According to DFT (PBEsol), the band of the O-H stretch of weakly hydrogen-bonded OH bonded to Si (2 modes per cell) at the reacting site before the step O-H* + SiMe2(NMe2)2 → O-SiMe(NMe2)2* + CH4 on α-cristobalite SiO2(101) with 4.9 single silanols per nm² (1.6 nm² cell) (remark: not checked against measurements) has an absolute IR intensity A per cell (E-field perpendicular to the surface) of 28 km/mol.

According to DFT-LDA, (Sr, Sn) co-doped layered hexagonal AlN with 4.17% Sr and 4.17% Sn on the cation sites, layers held flat (fully relaxed Al44Sr2Sn2N48 supercell, one special quasi-random structure) (remark: not checked against measurements) has a unit-cell dimension a of 3.328 angstrom and a lattice constant c of 4.214 angstrom.

At the rev-vdW-DF2 level, C2H4 adspecies on the Al termination of RuAl(100) (remark: this method missed its lab check) shows a chemisorption or physisorption energy (negative if bound) of -0.94 eV and an E_f (vs. CH4(g), H2(g)) of 1.42 eV.

According to transition-state theory on optB88-vdW//r2SCAN+rVV10, the reaction [C2H5O]* + Hf(NMe2)4 → NMe2* + [C2H5O]Hf(NMe2)3 (Hf(NMe2)4 = tetrakis(dimethylamido)hafnium) at a full inhibitor layer of ethanol (bound by EtOH → C2H5O* + ½ H2; 5.7 per nm²), less one molecule per cell, on clean (0001) surface of ruthenium (lateral cell area 1.57 nm², under 10 Pa of gas) (remark: not checked against measurements; from a constrained structure, not a true saddle; the separated products may be too high; the top may be a constrained point on the way into the layer; with estimated vibrations) has a log10 of the net turnover frequency in s⁻¹ at 150 °C, neglecting competing reactions of -12.1, a log10 of the net turnover frequency in s⁻¹ at 250 °C, neglecting competing reactions of -11.1 and a log10 of the net turnover frequency in s⁻¹ at 350 °C, neglecting competing reactions of -10.3.